crystal, space group, system, theory, remark, ²⁹Si principal hyperfine coupling constant (smallest in magnitude) [MHz], middle principal silicon-29 HFC value by magnitude [MHz], ²⁹Si principal hyperfine coupling constant of largest magnitude [MHz]
diamond cubic silicon, -, "Ag_Si defect, charge +1, spin 1, about Cs symmetry, nucleus: Si with 4 Si at 2.35 to 2.36 Å, 5.84 Å from the atom with the most spin, mean of 4 alike", hybrid DFT (HSE06), the ground state is unsure; the isotropic part lacks core polarization, -2.10, -2.22, -5.34
4H-SiC, P63mc, "interstitial Rh, 4H polytype, charge +2, spin 1/2, about Cs symmetry, nucleus: Si with 4 C at 1.87 to 1.90 Å, 4.02 Å from the atom with the most spin, mean of 2 alike", hybrid DFT (HSE06), the isotropic part lacks core polarization, -10.0, -10.1, -14.5
beta-silicon nitride, "P6_3/m, #176", "Rh_i defect, charge -2, spin 1/2, about C3h symmetry, nucleus: Si with 4 N at 1.72 to 1.74 Å, 6.05 Å from the atom with the most spin, mean of 6 alike", hybrid DFT (HSE06), this charge is never the stable one; the isotropic part lacks core polarization, -2.75, -2.78, -2.91
disilicon dinitride oxide, "Cmc2_1, #36", "vanadium-on-Si substitution, charge -2, spin 3/2, about C1 symmetry, nucleus: Si with 1 O at 1.65 Å and 3 N at 1.65 to 1.76 Å, 2.99 Å from the atom with the most spin", hybrid DFT (HSE06), the isotropic part lacks core polarization, -7.60, -8.22, -8.92
zinc-blende SiGe, F-43m, "Fe on Si's site, an ordered alloy, charge 0, spin 2, about C3v symmetry, nucleus: Si with 4 Ge at 2.39 to 2.40 Å, 7.86 Å from the atom with the most spin, mean of 6 alike", hybrid DFT (HSE06), the isotropic part lacks core polarization, -0.90, -0.93, -1.78